DFT results

Crystal & Symmetry & Method & Result \\
\hline
BaBiIMg & P$\bar{3}$m1 & r2SCAN+rVV10 & mass density 5.18 g/cm³; atomisation energy per atom 3.24 eV per atom \\
CrCoB & Pnma & DFT-r2SCAN & volume per atom 9.2 Å3/atom \\